Calculations on h-BN-like ZnO with 8.33% Cd substitution on the cation sublattice, layers constrained to be planar (epitaxially strained to the (0001) plane of the wurtzite phase at +3% biaxial strain, single Zn44Cd4O48 SQS) with r2SCAN+rVV10 (remark: not checked against measurements) yield a unit-cell parameter a of 3.354 angstrom and a c-axis length of 4.651 angstrom. Calculations on Ge-doped layered hexagonal ZnO with charge-compensating cation vacancies (Ge on 2.08%, vacancies on 2.08% of cation sites), layers held flat (zero pressure, one Zn46GeO48 SQS) with DFT-r2SCAN (remark: not checked against measurements) yield a unit-cell parameter a of 3.420 angstrom and a c-axis length of 4.461 angstrom. With DFT (LDA), we obtain for zinc blende GaN with Be on 12.5% of the cation sites and Ti on 12.5% of the cation sites (stress-free, one quasi-random Ga36Be6Ti6N48 cell) (remark: not checked against measurements) a unit-cell parameter a of 4.406 angstrom. Calculations on Sr/Zr co-doped rocksalt AlN with 4.17% Sr and 4.17% Zr on the cation sites (zero pressure, one Al44Sr2Zr2N48 SQS) with DFT-r2SCAN (remark: not checked against measurements) yield a unit-cell parameter a of 4.138 angstrom. With DFT-PBEsol, we obtain for sphalerite-structure AlN:(Li,V) with 12.5 at.% Li and 12.5 at.% V relative to all cations (zero pressure, one Al36Li6V6N48 SQS) (remark: not checked against measurements) a unit-cell parameter a of 4.401 angstrom. With DFT-r2SCAN, we obtain for Ga-doped layered hexagonal Zn0.67Mg0.33O with charge-compensating cation vacancies (Ga on 4.17%, vacancies on 2.08% of cation sites), layers held flat (zero pressure, one Zn29Mg16Ga2O48 SQS) (remark: not checked against measurements) a unit-cell parameter a of 3.445 angstrom and a c-axis length of 4.336 angstrom. Calculations on Zn-Si co-doped h-BN-like AlN (16.7% Zn, 16.7% Si of cation sites), constrained to be planar (epitaxially strained to the (0001) plane of the wurtzite phase at -2% biaxial strain, single Al32Zn8Si8N48 SQS) with DFT (LDA) (remark: not checked against measurements) yield a unit-cell parameter a of 3.018 angstrom and a c-axis length of 4.831 angstrom. Calculations on Zn-Ge co-doped h-BN-like GaN (25% Zn, 25% Ge of cation sites), constrained to be planar (zero pressure, one Ga24Zn12Ge12N48 SQS) with DFT (LDA) (remark: not checked against measurements) yield a unit-cell parameter a of 3.280 angstrom and a c-axis length of 4.691 angstrom. With DFT-PBEsol, we obtain for In-doped SrZrO3 perovskite with 1 In on Zr sites and 1 interstitial hydrogen per 8 f.u. (most stable configuration found, fully relaxed, P1 symmetry, pseudocubic a ≤ b ≤ c) (remark: not checked against measurements) a cell parameter a of 4.086 angstrom, a b of 4.103 angstrom, a cell length c of 4.114 angstrom, a V_f.u. of 68.95 Å3, a mean octahedron–anion–octahedron bond angle of 154.0 deg and a max. cell-angle deviation from 90° of 0.8 deg.